- ZnFe2(PO4)2 (C2/c): r²SCAN+U oxygen 2p occupation number per atom 5.1, DOS-weighted average of E − E_VBM over occupied O 2p states -4.79 eV
- Sr5Zn2Bi (I4/mcm): r2SCAN zinc 3d occupation number per atom 10, band center ε_3d − EF of occupied Zn states -7.15 eV, bismuth 6s occupation number per atom 1.9, band center ε_6s − EF of occupied Bi states -10.77 eV, bismuth 6p occupation number per atom 4.9, band center ε_6p − EF of occupied Bi states -2.30 eV